Q: What does r2SCAN give for Ti₂LiO₄ in C2/m?
A: The maximum local magnetic moment is 0.23 Bohr magnetons, the spontaneous magnetization is 0.00 T and the energy by which FM order is favored over the best competing order is -14 meV per magnetic atom.